DFT results

Task: estimate the PBEsol result for Ta₈Ru₃Mg (P4/mmm).
Answer: bulk modulus 192 GPa

Q: What does SevenNet-l3i5 (machine-learned potential) give for Ni₂RhAl₅ (P2)?
A: The bulk modulus is 147 GPa.

Task: estimate the r2SCAN+rVV10 result for HfTiS2Se2 (Cm).
Answer: bulk modulus 38 GPa

Task: estimate the PBEsol result for KNa₂AgO₂ (I4/mmm).
Answer: bulk modulus 41 GPa

Task: estimate the PET-OMat-S (machine-learned potential) result for V₂Al (I4/mmm).
Answer: bulk modulus 149 GPa

Task: estimate the SevenNet-0 (machine-learned potential) result for FeCoAs (P6̄2m).
Answer: bulk modulus 96 GPa

Q: What does LDA give for PbZnSe₂ (Pmmn)?
A: The bulk modulus is 45 GPa.

Task: estimate the r²SCAN result for RbKSnCl6 (I-4).
Answer: bulk modulus 14 GPa